Within PET-OMat-S (machine-learned potential), ordered In0.8Ga0.2Sb (space group R3m, #160) is found to have an elastic tensor component C44 of 15.82 GPa, a Poisson's ratio (Voigt–Reuss–Hill average) of 0.302, a H_V (empirical estimate) of 2.676 GPa, a longitudinal sound speed in the polycrystalline material of 3.419 km s⁻¹, a transverse elastic wave velocity in the polycrystal of 1.819 km s⁻¹ and a Debye temperature from elastic constants of 184.5 K.
Within r2SCAN, ZrNb3C3 (space group R3m) (at 1.5 GPa) is found to have a change in cell volume of -0.676 %.